| formula | symmetry | functional | elastic modulus c46 [GPa] |
|---|---|---|---|
| monoclinic Ti5TaC6 | C2/m, monoclinic | r2SCAN | 4.8 |